Computed values

α-cristobalite SiO2(101) with 4.9 single silanols per nm², band of the Si-O stretch of OH bonded to Si (the higher in wavenumber of 2 such; one mode per cell) at the reacting site after the step O-SiMe3* + SiH(NMe2)3 → O-SiH(NMe2)2* + SiMe3(NMe2) (earlier: SiMe3(NMe2) binds at O-H and loses NMe2 as HNMe2), 1.6 nm² cell | rev-vdW-DF2 (remark: such values missed their lab check in r2SCAN+rVV10; the product may have lower forms) | harmonic frequency: 941 1/cm